TaCl5 adsorbed on a full inhibitor layer of aniline (bound by aniline → C6H6N* + ½ H2; 2.7 per nm²), less one molecule per cell, on W(110) (clean surface) (lateral cell area: 1.48 nm²) was studied in optB88-vdW//r2SCAN+rVV10 (remark: not checked against measurements), where its molecular adsorption energy (negative if bound) equals -3.29 eV. Within transition-state theory on ωB97M-V//r2SCAN+rVV10, the reaction [C2H4S2]H* + Hf(NMe2)4 → [C2H4S2]Hf(NMe2)3* + HNMe2 (Hf(NMe2)4 = tetrakis(dimethylamido)hafnium) at a full inhibitor layer of 1,2-ethanedithiol (bound by ethanedithiol + OH* → C2H5S2* + H2O; 3.3 per nm²), less one molecule per cell, on amorphous HfO2 with 6.7 OH/nm² (surface cell area 1.19 nm², p = 10 Pa) (remark: not checked against measurements; one patch of a glass that a learned potential made; with estimated vibrations) is found to have a log10 of the net rate per site in s⁻¹, ignoring competing reactions (150 °C) of -1.1, a log10 of the net rate per site in s⁻¹, ignoring competing reactions (250 °C) of -2.4 and a log10 of the net rate per site in s⁻¹, ignoring competing reactions (350 °C) of -3.2. MoCl5 adsorbed on a full inhibitor layer of aniline (bound by aniline → C6H6N* + ½ H2; 3.3 per nm²), less one molecule per cell, on Ru(10-10) (clean surface) (lateral cell area: 0.92 nm²) was studied in optB88-vdW//r2SCAN+rVV10 (remark: not checked against measurements; its electronic state is in doubt; r2SCAN+rVV10's magnetism here may be an artefact), where its molecular adsorption energy (negative if bound) equals -3.03 eV. The reaction CoCp(CO)2 → Co(C5H5)(CO)* + CO (CoCp(CO)2 = dicarbonyl(cyclopentadienyl)cobalt) at a full inhibitor layer of acetic acid (bound by AcOH + OH* → C2H3O2* + H2O; 3.4 per nm²) on amorphous SiO2 with 4.1 OH per nm² (1.45 nm² cell) was studied in optB88-vdW//r2SCAN+rVV10 (remark: not checked against measurements; one patch of a glass that a learned potential made; the slab has a lower form), where its reaction energy (from the separated reactants to the adsorbed products) equals 1.51 eV and its reaction energy (from the separated reactants to the separated products) equals 1.72 eV.